{"compound": "a-InGaZnO4 with OH (reconstructed) + 0.9 HF nm⁻²", "system": "recoil ejection of GaF from the surface, GaF given 13.96 eV along the outward surface normal as one unit, bound by 4 Ga-O bonds, Ga 1.70 Å beneath the top atom, 1.16 nm² cell, T = 0 K, one MD run, leaving fragment counted as the kicked atoms and any ligands that stayed on them, without those that detached", "method": "r2SCAN molecular dynamics", "remark": "a learned potential made the glass", "rise of the departing fragment (at 95.8 fs) [Å]": 3.51, "rise of the departing fragment (at 122.51 fs) [Å]": 4.02, "rise of the departing fragment (at 148.01 fs) [Å]": 4.53, "rise of the departing fragment (at 170.51 fs) [Å]": 5.01, "rise of the departing fragment (at 196.01 fs) [Å]": 5.51}
{"compound": "monoclinic HfO2(001) after fluorination, with 7.6 bridging F per nm²", "system": "recoil ejection of Hf from the surface, kick along the outward normal to the Hf atom, which has 4 Hf-O and 2 Hf-F bonds to the surface and lies 1.13 Å below the highest atom, 1.06 nm² cell at 0 K, one trajectory after a recoil of 17.35 eV, the departing fragment being the kicked atoms with any ligands that hung on them, less any that have broken away", "method": "r2SCAN molecular dynamics", "remark": "may be off, as the trajectory didn't conserve energy well", "rise of the departing fragment (at 138.08 fs) [Å]": 3.51, "rise of the departing fragment (at 181.38 fs) [Å]": 4.01, "rise of the departing fragment (at 225.27 fs) [Å]": 4.52, "rise of the departing fragment (at 278.78 fs) [Å]": 5.01, "rise of the departing fragment (at 330.17 fs) [Å]": 5.52, "rise of the departing fragment (at 371.67 fs) [Å]": 6.03}